Simulation summary

With r²SCAN+U, we obtain for WNb3Ba2O12 [R-3m] an elastic constant (C11) of 211 GPa, an elastic constant (C12) of 48.6 GPa, an elastic constant (C13) of 45.0 GPa, an elastic constant (C33) of 174 GPa, an elastic constant (C44) of 66.4 GPa and an elastic constant (C14) of 5.2 GPa.
Calculations on Cu2AgLaF8 [I-4] with r2SCAN yield an elastic constant (C16) of 14.5 GPa.